## trigonal MgZnO2 [P3m1, No. 156], v_{O}^{0} (site 6 of 6), 36-atom supercell, referenced to the pure elements
vdW-DF results
remark: doubtful: it includes the strain energy of another functional's geometry
formation energy E_f: 4.89 eV

## orthorhombic NbPS [Immm, No. 71], P_{i}^{0}, 30-atom supercell, referenced to the pure elements
r2SCAN results
formation energy E_f: 3.78 eV

## marcasite-type RuAs2 [Pnnm], neutral N interstitial, 24-atom cell, Ru-rich
PBEsol results
remark: doubtful: it includes the strain energy of another functional's geometry
formation energy E_f: 2.90 eV

## trigonal Ge3Si2C [P3m1, No. 156], Si_{C}^{0}, 24-atom supercell, referenced to the pure elements
PBEsol results
formation energy E_f: -2.52 eV

## cubic TiNbCo4 [F-43m, No. 216], v_{Ti}^{0}, 24-atom supercell, referenced to the pure elements
PBEsol results
formation energy E_f: 2.93 eV

## rhombohedral La2TiBiO6 [R3, No. 146], v_{La}^{0} (site 2 of 2), 30-atom supercell, referenced to the pure elements
PBE results
formation energy E_f: 3.99 eV

## monoclinic KNaTiO3 [C2/c, No. 15], v_{K}^{0}, 36-atom supercell, referenced to the pure elements
PBEsol results
formation energy E_f: 4.03 eV

## hexagonal InGaS2 [P-6m2, No. 187], In_{Ga}^{0}, 32-atom supercell, referenced to the pure elements
LDA results
remark: doubtful: it includes the strain energy of another functional's geometry
formation energy E_f: 0.16 eV